amorphous InGaZnO4 (cooled at 270 K/ps), O atom (bonded to 1 In, 1 Ga and 2 Zn at 1.90 to 2.18 Å), defect-free, quenched sample 4
functional: HSE06 on r2SCAN geometries
remark: such values missed their lab check; a learned potential made the glass
quadrupole coupling C_Q of ¹⁷O: -3.55 MHz